{"compound": "tetragonal LiGe", "space_group": "P4/mmm", "system": "compare: structure", "method": "RPBE against the same structure", "RPBE energy above the lower-energy polymorph in the attempt's report [meV/atom]": 20}
{"compound": "Y2Pd6B", "space_group": "P4/mmm", "system": "compare: structure", "method": "RPBE against the same structure", "RPBE energy above the lower-energy polymorph in the attempt's report [meV/atom]": 41}
{"compound": "tetragonal CaRh2P2", "space_group": "I4/mmm", "system": "compare: structure", "method": "RPBE against the same structure", "RPBE energy above the lower-energy polymorph in the attempt's report [meV/atom]": 36}
{"compound": "tetragonal CaNiN", "space_group": "P4/mmm", "system": "compare: structure", "method": "RPBE against the same structure", "RPBE energy above the lower-energy polymorph in the attempt's report [meV/atom]": 29}
{"compound": "cubic CuTe", "space_group": "F-43m", "system": "compare: structure", "method": "RPBE against the same structure", "RPBE energy above the lower-energy polymorph in the attempt's report [meV/atom]": 55}
{"compound": "PtGa", "space_group": "P213", "system": "compare: structure", "method": "RPBE against the same structure", "RPBE energy above the lower-energy polymorph in the attempt's report [meV/atom]": 32}